PBEsol+D3 gives ZnCdIn4S8 (F-43m) a mixing energy relative to ZnIn₂S₄ and CdIn₂S₄ in the Fd3̄m structure of 6.423 meV/atom.